DFT results

* H/Si0.5Ge0.5(100)-(2×1) with two H per dimer, one on each atom, surface Ge atom (bonded to 2 H and 2 Ge; 0.1 Å above the adsorbate-free surface's top heavy atom) beside reacted SF6 (split into F4S (with no bond to the surface) and 2 × F (on Si)), coverage 0.82 × 10¹⁴ cm⁻²: r²SCAN on r²SCAN+rVV10 geometries (remark: one random arrangement of the alloy; other products may be lower) Bader charge of Ge (ground state) 0.60 e, Bader charge of Ge (with the core hole, counting its charge) 0.40 e
* Ge, substitutional yttrium dopant, at the experimental lattice parameters, charge state +1: r2SCAN Bader charge of Ge (mean over 3 atoms 2.5 Å from the defect's centre) -0.31 e, Bader charge of Ge (one atom 2.8 Å from the defect's centre) 0.02 e, Bader charge of Ge (mean over 3 atoms 3.4 Å from the defect's centre) -0.19 e, Bader charge of Ge (mean over 3 atoms 4.0 Å from the defect's centre) -0.08 e, Bader charge of Ge (mean over 2 atoms 4.2 Å from the defect's centre) 0.00 e, Bader charge of Ge (mean over 3 atoms 4.5 Å from the defect's centre) 0.00 e